Formula  Space group  Theory  Li–neighbour distance averaged over the 4 closest atoms [angstrom]  Na–neighbour distance averaged over the 4 closest atoms [angstrom]
Li3NaNb4O12  C2  r2SCAN  2.074  2.474
NaLiB2O4  Pc  PBEsol  2.066  2.328
InLi2Na2O6V  Cm  PBEsol  2.271  2.248
Al4LiNa3O8  C2  PBEsol  2.129  2.303